ZrGeO4 (space group I41/a) by r2SCAN meta-GGA => ε_∞ (r2SCAN) 4.53